First-principles data

r2SCAN on r2SCAN+rVV10 geometries run on adsorbate-free Cu(111), surface Cu atom (bonded to 9 Cu, and to N of the adsorbate; 0.2 Å above the adsorbate-free surface's top heavy atom; one of 4 alike) beside the adsorbed product of the step Ti(NMe2)3* → Ti(NMe2)2* + NMe2* (earlier: Ti(NMe2)4 dissociates at its bond to NMe2), θ = 1.14 nm⁻² (remark: the product may have lower forms) finished: net Bader charge of the copper atom in the ground state = 0.18 e, final-state partial charge on Cu from Bader analysis, including the charge of the core hole = 0.68 e